At the DFT-PBEsol level, a vacancy on the Al sublattice in nickel monoaluminide (No. 221) (remark: the same calculation in r2SCAN missed its lab check on diffusion in compounds; its lowest form is Ni vacancy plus Ni on Al's site) shows a diffusion barrier of 1.97 eV, a sum of defect formation energy and migration barrier, stoichiometric crystal at 300 °C of 3.23 eV and a migration barrier E_m (reference: lowest metastable intermediate on the minimum-energy path) of 1.38 eV.